Computed values

Q: What does r²SCAN give for Ti₂Fe₂Ir₂GaAl (space group #115)?
A: The electrons per atom (filled shells, Ga 4s) is 1.2, the band centre from the valence band top (filled shells, Ga 4s) is -8.03 eV, the electrons per atom (filled shells, Ga 4p) is 2.6, the band centre from the valence band top (filled shells, Ga 4p) is -4.16 eV, the electrons per atom (filled shells, Al 3p) is 2.5 and the band centre from the valence band top (filled shells, Al 3p) is -4.04 eV.

Task: estimate the r²SCAN result for La5Ni2Sb (space group I4/mcm).
Answer: electrons per atom (filled shells, La 5d) 2.3, band centre from the Fermi level (filled shells, La 5d) -1.70 eV, electrons per atom (filled shells, La 4f) 0.2, band centre from the Fermi level (filled shells, La 4f) -1.38 eV, electrons per atom (filled shells, Ni 3d) 8.8 and band centre from the Fermi level (filled shells, Ni 3d) -1.93 eV

Task: estimate the r²SCAN result for Tl₃Pb₄ (space group #139).
Answer: electrons per atom (filled shells, Pb 6p) 2.1 and band centre from the Fermi level (filled shells, Pb 6p) -2.68 eV

Task: estimate the r²SCAN result for Sc₃IrGaAl₂Ge₂ (space group #38).
Answer: electrons per atom (filled shells, Ga 4p) 2.4, band centre from the Fermi level (filled shells, Ga 4p) -4.19 eV, electrons per atom (filled shells, Al 3p) 2.2, band centre from the Fermi level (filled shells, Al 3p) -4.32 eV, electrons per atom (filled shells, Ge 4s) 1.3 and band centre from the Fermi level (filled shells, Ge 4s) -9.55 eV

Task: estimate the r2SCAN+rVV10 result for Sc3Sb2Te (space group P63/mmc).
Answer: electrons per atom (filled shells, Sc 3d) 1.9, band centre from the Fermi level (filled shells, Sc 3d) -2.65 eV, electrons per atom (filled shells, Sb 5s) 1.6, band centre from the Fermi level (filled shells, Sb 5s) -9.86 eV, electrons per atom (filled shells, Sb 5p) 4.0 and band centre from the Fermi level (filled shells, Sb 5p) -2.98 eV

Task: estimate the r²SCAN result for LiRh₂Ga (space group #225).
Answer: electrons per atom (filled shells, Rh 4d) 8.5, band centre from the Fermi level (filled shells, Rh 4d) -1.90 eV, electrons per atom (filled shells, Ga 4s) 1.1, band centre from the Fermi level (filled shells, Ga 4s) -6.88 eV, electrons per atom (filled shells, Ga 4p) 2.1 and band centre from the Fermi level (filled shells, Ga 4p) -3.15 eV

Q: What does r²SCAN give for KSr₂BiF₈ (space group #139)?
A: The electrons per atom (filled shells, K 3p) is 6.0, the band centre from the valence band top (filled shells, K 3p) is -9.82 eV, the electrons per atom (filled shells, Bi 6s) is 1.9, the band centre from the valence band top (filled shells, Bi 6s) is -6.96 eV, the electrons per atom (filled shells, Bi 6p) is 0.9 and the band centre from the valence band top (filled shells, Bi 6p) is -3.53 eV.

Q: What does r2SCAN+rVV10 give for Tl₂PbGe₂S₆ (space group #15)?
A: The electrons per atom (filled shells, Ge 4s) is 1.2, the band centre from the valence band top (filled shells, Ge 4s) is -10.02 eV, the electrons per atom (filled shells, Ge 4p) is 2.2, the electrons per atom (filled shells, S 3p) is 4.6 and the band centre from the valence band top (filled shells, S 3p) is -2.31 eV.

Q: What does r²SCAN give for Ac₂Pd₂Au (space group #65)?
A: The electrons per atom (filled shells, Au 5d) is 9.6 and the band centre from the Fermi level (filled shells, Au 5d) is -4.60 eV.

Q: What does r²SCAN give for La₂Pd₃PtGe₄ (space group #115)?
A: The electrons per atom (filled shells, La 5d) is 2.1, the band centre from the Fermi level (filled shells, La 5d) is -2.59 eV, the electrons per atom (filled shells, La 4f) is 0.2, the band centre from the Fermi level (filled shells, La 4f) is -2.03 eV, the electrons per atom (filled shells, Pd 4d) is 9.2 and the band centre from the Fermi level (filled shells, Pd 4d) is -3.70 eV.

Task: estimate the r2SCAN+rVV10 result for NH₄CuWSe₄ (space group #1).
Answer: electrons per atom (filled shells, N 2p) 4.2, band centre from the valence band top (filled shells, N 2p) -9.85 eV, electrons per atom (filled shells, H 1s) 0.4, band centre from the valence band top (filled shells, H 1s) -9.85 eV, electrons per atom (filled shells, Cu 3d) 9.6 and band centre from the valence band top (filled shells, Cu 3d) -2.47 eV

Q: What does r2SCAN+rVV10 give for Y4AlSe3 (space group Cmmm)?
A: The electrons per atom (filled shells, Y 4d) is 2.1, the band centre from the Fermi level (filled shells, Y 4d) is -3.11 eV, the electrons per atom (filled shells, Al 3p) is 2.4, the band centre from the Fermi level (filled shells, Al 3p) is -1.32 eV, the electrons per atom (filled shells, Se 4p) is 4.6 and the band centre from the Fermi level (filled shells, Se 4p) is -4.84 eV.